First-principles data

1. gas-phase reaction AlF2Cl → AlF2 + Cl: PBE0-D3(BJ) Al-L bond length in the reactant (L = leaving ligand, bound through Cl) 2.060 Å, total bond order to the leaving ligand (Wiberg-Mayer analysis) 1.00, relaxed force constant of the breaking bond 296 N/m, QTAIM charge of the leaving ligand in the reactant -0.80 e, electronic bond dissociation energy without fragment relaxation 478 kJ mol⁻¹
2. gas-phase reaction AlHCl2 → AlHCl + Cl: PBE0-D3(BJ) Al-L bond length in the reactant (L = leaving ligand, bound through Cl) 2.081 Å, total bond order to the leaving ligand (Wiberg-Mayer analysis) 0.97, relaxed force constant of the breaking bond 269 N/m, QTAIM charge of the leaving ligand in the reactant -0.82 e, electronic bond dissociation energy without fragment relaxation 490 kJ mol⁻¹
3. gas-phase reaction AlCl2(NEt2) → AlCl(NEt2) + Cl: PBE0-D3(BJ) Al-L bond length in the reactant (L = leaving ligand, bound through Cl) 2.085 Å, total bond order to the leaving ligand (Wiberg-Mayer analysis) 0.94, relaxed force constant of the breaking bond 264 N/m, QTAIM charge of the leaving ligand in the reactant -0.82 e, electronic bond dissociation energy without fragment relaxation 492 kJ mol⁻¹